{"formula": "CsK2CoO2", "sg": "I4/mmm", "xc": "DFT (r2SCAN)", "formation energy [eV/atom]": -1.2}
{"formula": "RhNi2Ca4C5", "sg": "C2/m, No. 12", "case": "(0 0 1) facet, no spin", "xc": "DFT (r2SCAN)", "work function [eV]": 2.2}
{"formula": "MnCd2Te3", "sg": "Imm2, No. 44", "xc": "r2SCAN+rVV10", "net magnetic moment [μB/atom]": 0.0}
{"formula": "Ir2YP", "sg": "I41/amd, No. 141", "xc": "DFT (r2SCAN)", "net magnetic moment [μB/atom]": 0.0}